Simulation summary

O2 adsorbed on the clean Cu(111) surface, coverage 1.14 per nm², intact / r2SCAN+rVV10 / surface deformation energy 0.32 eV / deformation energy of the adsorbate 1.84 eV / adsorbate-slab interaction energy, excluding deformation energies -3.22 eV / nonlocal correlation contribution to the adsorption energy (dispersion) -0.18 eV / change in vibrational zero-point energy (ZPE) due to adsorption 0.03 eV / highest harmonic wavenumber of the adsorbate 670 cm⁻¹
N vacancy near the interface of Si3N4 on the polar faces of Al0.25Ga0.75N, 1.2 Å into the amorphous Si3N4 from interface 1, the metal face, (0001), of Al0.25Ga0.75N against Si3N4, at a site bonded to 1 Ga + 2 Si / HISS (remark: one site in one model; the same calculation in HSE06 missed its lab check) / (+3/+1) charge transition level above the VBM of Al0.25Ga0.75N 1.45 eV / (+1/0) charge transition level above the VBM of Al0.25Ga0.75N 3.39 eV
gas-phase reaction Zr(vinyl)(NMe2)3 → ZrH(NMe2)3 + C2H2 / r2SCAN-D4//PBE0-D3(BJ) (remark: not checked against measurements) / enthalpy change of the reaction at 298 K 190.8 kJ/mol
amorphous InGaZnO4, In atom (bonded to 6 O; 2.63 Å from the defect) at interstitial H (charge +1; as a hydroxyl; nearest metals Zn at 2.5 Å, Zn at 2.5 Å, In at 2.6 Å, In at 2.8 Å and In at 3.1 Å) / r²SCAN (remark: such values missed their lab check, which had only other elements; a learned potential made the glass; includes a lasting rearrangement of the glass) / quadrupole coupling constant C_Q of ¹¹⁵In 268 MHz / asymmetry parameter of the nuclear quadrupole interaction 0.58
the aqueous reaction NH2OH + Si(OH)2(GeH3)2 → Si(OH)2(GeH3)(ONH2) + GeH4, undissociated molecules at 1 mol/L in pure water, no explicit solvent / DLPNO-CCSD(T)/CBS//B3LYP-D4 plus ωB97M-V/SMD solvation (remark: checked against only a few measurements) / ΔG at 25 °C -93.5 kJ/mol
CaF2-type cobalt disilicide, point defect S(Si) / r²SCAN (remark: not checked against measurements) / relaxation volume 0.3 Å3 / slope of the defect formation energy versus biaxial strain in the (001) plane (tensile positive) -3 meV/% / slope of defect formation energy vs. axial tensile strain, uniaxial stress in the [100] direction -1 meV/%
Bi-doped SiGe (F-43m, 2.2×10²⁰ cm⁻³, 0.926% of Si sites substituted), ordered alloy, periodic array of neutral dopants, at the undoped r2SCAN lattice, no spin-orbit coupling / LAK on r2SCAN geometries (remark: the same calculation in HSE06 missed its lab check) / theoretical ΔEg (undoped host, same electron density, jellium background) -0.001 eV / electron effective mass from the plasma frequency (undoped host in jellium, same n) 0.319 m₀ / unscreened free-carrier plasma energy of the undoped crystal with as many electrons and a uniform neutralising background 0.968 eV
amorphous Al2O3 film with TiN(001) top and bottom electrodes and 5.2 × 10¹⁴ cm⁻² of extra oxygen, O atom (bonded to 2 Al at 1.82 to 2.02 Å and 1 Ti at 1.86 Å; bonded to the added Al; 2.0 Å into the amorphous Al2O3 from the electrode's outer plane) at Al on Ti's site (2.0 Å into the amorphous Al2O3 from the electrode's outer plane) in a stack / PBEsol ΔSCF on r2SCAN geometries (remark: atoms' shifts narrowly missed their lab check; one small model of the interface; the stack has a lower, rebuilt form; includes a wider rearrangement of the stack; atoms move off their sites; the shift's zero is unsure by a few tenths of an eV) / O 1s binding energy shift with respect to the average in defect-free amorphous Al2O3 at 3–5.5 Å from the metal -0.44 eV / initial-state part of the O 1s XPS chemical shift, measured from the mean line position 3–5.5 Å away from the metal in amorphous Al2O3 with the defect absent 0.39 eV / final-state contribution to the O 1s core-level shift relative to the average line 3 to 5.5 Å from the metal in defect-free amorphous Al2O3 -0.83 eV
Si(OH)3–NHBH2 + H2O (aqueous Si–N cleavage, SiBN cluster model), 3 further explicit waters, in pure water, associative path / B3LYP-D4/C-PCM (remark: this method missed its lab check; ωB97M-V's Si-N barriers are far below those from measured etch rates) / free energy difference at 25 °C between the two points that fix the ωB97M-V barrier (upper minus lower) 116.1 kJ/mol
molybdenum in Im-3m, isolated 1.1 nm thick (100) slab, 7 atomic layers / PBEsol on rescaled r2SCAN geometries (remark: not checked against measurements) / per-atom excess energy E_exc vs. bulk (0 K) 0.630 eV/atom / excess energy per unit nominal surface area at 0 K 3.61 J/m^2
barium titanate in P4mm, tetragonal perovskite structure, in tension along [100], other stresses relaxed / r²SCAN (remark: in r2SCAN the structure is unstable, or nearly so, even before it's strained) / volume strain εV in tension at ε = 30% 17.0 % / volume strain εV in tension at ε = 32.5% 18.9 %
surface reaction AlH3F(ads) + RuOF3(ads) → RuHOF3(ads) + AlH2F(ads) on Ru(0001) / r2SCAN+rVV10//rev-vdW-DF2 (remark: this method puts whole depositions too far uphill) / ΔE_rxn (species adsorbed separately) 0.58 eV